the aqueous cleavage of the In-N bond of In(OH)2(H2O)-NHIn(OH)2(H2O) (a cluster model of InN) by HF2⁻, 3 further explicit waters, etchant at 1 mol/L, a path on which the metal first binds the new group / LC-ωPBE-D3(BJ)/SMD//B3LYP-D4 (remark: this method missed its lab check; the change with temperature is unreliable; the metal has fewer neighbors than in many solids, so may react far more easily than its film; the metal may hold too few waters; ωB97M-V's barriers on metals are below measured ones; forms with a further bridge, which can be much lower, were left out) / common logarithm of the transition-state theory (TST) rate per bond per second in 1 molar etchant at 80 °C 3.7
H3PO4-assisted hydrolysis of the Si–O bond in Si(OH)2F-OH in water, 3 additional explicit H₂O, etchant at 1 mol L⁻¹, associative reaction path / ωB97M-V/C-PCM//B3LYP-D4 (remark: this method missed its lab check; the change with temperature is unreliable) / common logarithm of the transition-state theory (TST) rate per bond per second in 1 molar etchant at 80 °C 1.7 / common logarithm of the transition-state theory (TST) rate per bond per second in 1 molar etchant at 160 °C 1.6